{"formula": "(110) Au5Ag surface", "sg": "#12", "case": "5.4 Å thick film", "xc": "GGA-PBE", "remark": "doubtful: it includes the strain energy of another functional's geometry", "surface energy [J m-2]": 1.0}
{"formula": "(11-20) InBPAs surface", "sg": "#156", "case": "5.6 Å thick film", "xc": "GGA-PBEsol", "surface energy [J m-2]": 0.5}
{"formula": "(100) zircon-type ZrSiO4 surface", "case": "9.9 Å thick film", "xc": "GGA-PBEsol", "surface energy [J m-2]": 1.0}
{"formula": "(110) CsCl-type SiCo surface", "case": "5.9 Å thick film", "xc": "PET-OMat-S (machine-learned potential)", "surface energy [J m-2]": 0.8}
{"formula": "(11-20) ordered AlP0.75As0.25 surface", "sg": "#160", "case": "3.9 Å thick film", "xc": "PBE+D3(BJ)", "remark": "doubtful: it includes the strain energy of another functional's geometry", "surface energy [J m-2]": 0.9}
{"formula": "AlBP2", "sg": "C2/m", "case": "(100) surface, 11.7 Å film", "xc": "PBE+D3", "remark": "doubtful: it includes the strain energy of another functional's geometry", "surface energy [J m-2]": 1.0}
{"formula": "(11-20) ordered Cd0.5Zn0.5Se surface", "sg": "#160", "case": "8.3 Å thick film", "xc": "GGA-PBEsol", "surface energy [J m-2]": 0.3}
{"formula": "(11-20) ScVC2 surface", "sg": "#166", "case": "6.1 Å thick film", "xc": "GGA-PBE", "surface energy [J m-2]": 2.3}
{"formula": "(001) rock salt titanium nitride surface", "sg": "#225", "case": "19.1 Å thick film", "xc": "DFT-LDA", "remark": "doubtful: it includes the strain energy of another functional's geometry", "surface energy [J m-2]": 1.7}
{"formula": "(100) CaGa surface", "sg": "#63", "case": "7.9 Å thick film", "xc": "CHGNet 0.3.0 (machine-learned potential)", "surface energy [J m-2]": 0.5}
{"formula": "(11-20) WC-type tantalum nitride surface", "case": "10.2 Å thick film", "xc": "GGA-PBEsol", "surface energy [J m-2]": 3.5}
{"formula": "ZrNb", "sg": "P21/m", "case": "(001) surface, 11.3 Å film", "xc": "GGA-PBEsol", "surface energy [J m-2]": 1.8}
{"formula": "(001) FeB-type titanium monosilicide surface", "sg": "#62", "case": "5.0 Å thick film", "xc": "GGA-PBEsol", "surface energy [J m-2]": 2.6}
{"formula": "(111) HgAg3 surface", "sg": "#221", "case": "9.4 Å thick film", "xc": "GGA-PBE", "remark": "doubtful: it includes the strain energy of another functional's geometry", "surface energy [J m-2]": 0.5}
{"formula": "(11-20) AuCuSn2 surface", "sg": "#164", "case": "4.3 Å thick film", "xc": "PET-MAD-S 1.6 (machine-learned potential)", "surface energy [J m-2]": 0.8}
{"formula": "(100) Te5Se surface", "sg": "#3", "case": "17.4 Å thick film", "xc": "PBE+D3", "surface energy [J m-2]": 0.6}
{"formula": "(11-20) ordered HgS0.5Se0.5 surface", "sg": "#156", "case": "6.4 Å thick film", "xc": "PBE+D3(BJ)", "remark": "doubtful: it includes the strain energy of another functional's geometry", "surface energy [J m-2]": 0.3}
{"formula": "(100) Ag2InGaSe4 surface", "sg": "#82", "case": "12.0 Å thick film", "xc": "PBE+D3", "remark": "doubtful: it includes the strain energy of another functional's geometry", "surface energy [J m-2]": 0.8}
{"formula": "LaTaO4", "sg": "I-4m2", "case": "(100) surface, 6.0 Å film", "xc": "r2SCAN meta-GGA", "surface energy [J m-2]": 0.7}
{"formula": "(100) β-NaFeO2-type zinc germanium nitride surface", "case": "10.9 Å thick film", "xc": "PET-OMat-S (machine-learned potential)", "surface energy [J m-2]": 1.5}
{"formula": "Au3Bi", "sg": "Pmmn", "case": "(100) surface, 9.1 Å film", "xc": "MACE-MPA-0 (machine-learned potential)", "surface energy [J m-2]": 0.6}
{"formula": "YInP2", "sg": "R-3m", "case": "(11-20) surface, 6.0 Å film", "xc": "GGA-PBE", "surface energy [J m-2]": 1.0}
{"formula": "(11-20) NiAs-type aluminum arsenide surface", "case": "5.6 Å thick film", "xc": "GGA-PBEsol", "surface energy [J m-2]": 0.9}
{"formula": "AgCu4Al5", "sg": "Cm", "case": "(010) surface, 8.2 Å film", "xc": "GGA-PBEsol", "surface energy [J m-2]": 1.4}